[derived from G0W0 from r2SCAN] berndtite (stannic sulfide) in #164: calculated mismatch between the G0W0 gap and 1.7 eV = 0.88 eV